{"compound": "trigonal Ni2Ga2Al", "space_group": "P-3m1, #164", "system": "+1% biaxial strain parallel to (0001), zero out-of-plane strain", "method": "DFT-PBEsol", "electronic density of states near the Fermi level (within about 0.2 eV) [states/eV per atom]": 0.275, "strain energy [meV per atom]": 2.824, "average in-plane stress (tensile positive) [GPa]": 3.230}